First-principles data

| crystal | symmetry | theory | mean local plus induced spin moment per Ni atom [μ_B] |
|---|---|---|---|
| NiGe(BO3)2 | R-3 | r2SCAN+U | 2 |